formula & symmetry & case & measured & theory & result \\
\hline
tetragonal Zn4AuPd3 & P4/mmm & copper substitutional on gold (CuAu), on 1 of 4 sublattice sites & - & DFT (r2SCAN) & a 2.919 Å; lattice parameter c 13.31 Å; mean dopant-site bond length (CN = 12) 2.743 Å; volume change per atom -1.294 % \\
orthorhombic Au2RhBa5 & Pbam & - & - & DFT (r2SCAN) & a 9.233 Å; cell length b 13.67 Å; lattice parameter c 4.728 Å \\
rhombohedral AlGa2BAs4 & R3m & - & - & DFT (r2SCAN) & a 3.865 Å; lattice parameter c 38.10 Å \\
cubic RhRuZrMg & F-43m & - & - & DFT (PBEsol) & a 6.317 Å \\
tetragonal Fe5ZrHf4 & P4/mmm & - & - & DFT (PBEsol) & a 3.100 Å; lattice parameter c 15.47 Å; mass per unit volume 12.11 g cm⁻³; average distance from each atom to its closest neighbor 2.679 Å; shortest interatomic distance 2.675 Å \\
Al2O3 & Pbcn & In substituting for Al, 1 in 16 & - & hybrid DFT (HSE06) & a 7.078 Å; cell length b 4.834 Å; lattice parameter c 4.981 Å; mean dopant-site bond length (CN = 6) 2.121 Å; volume change per atom 2.998 % \\
IrPd3Al4 & R3 & Ga substituting for Al (next to 6 Al, 2 Ir and 5 Pd), 1 in 16 & - & DFT (r2SCAN) & a 6.915 Å; lattice parameter c 8.296 Å; mean dopant-site bond length (CN = 13) 2.798 Å; volume change per atom 0.117 % \\
1T-VS2 & P-3m1 & - & a = 3.22, c = 5.75 Å & r2SCAN+D3(BJ) & a 3.247 Å; lattice parameter c 5.703 Å \\
monoclinic Mo3TaSi2Ge6 & Pm & titanium substitutional on molybdenum (TiMo) (next to 5 Ge and 4 Si), on 1 of 6 sublattice sites & - & DFT (r2SCAN) & a 6.339 Å; cell length b 3.420 Å; lattice parameter c 8.677 Å; mean dopant-site bond length (CN = 9) 2.685 Å; volume change per atom 0.715 % \\
triclinic HgBa2AsSb & P-1 & - & - & DFT (r2SCAN) & a 4.765 Å; cell length b 8.123 Å; lattice parameter c 10.00 Å \\
Cu2HgSiS4 & Pmn21 & Ga substituting for Hg, 1 in 4 & - & DFT (r2SCAN) & a 7.678 Å; cell length b 6.401 Å; lattice parameter c 6.220 Å; mean dopant-site bond length (CN = 4) 2.464 Å; volume change per atom -0.489 % \\
orthorhombic PtIrSi4 & Fddd & aluminum substitutional on silicon (AlSi), on 1 of 16 sublattice sites & - & DFT (r2SCAN) & a 8.078 Å; cell length b 8.095 Å; lattice parameter c 11.45 Å; mean dopant-site bond length (CN = 10) 2.712 Å; volume change per atom 0.223 % \\